Calculated properties

## CuAuPdY₃Mg₃ [P3], neutral gold self-interstitial, 27-atom supercell
r2SCAN+SOC results
density of states within about 0.4 eV of the Fermi energy: 0.661 states/eV per atom

## Sn₂AuNi [Pmmn], (100) surface plane, 5.8 Å thick film
r²SCAN results
calculated band gap: 0.00 eV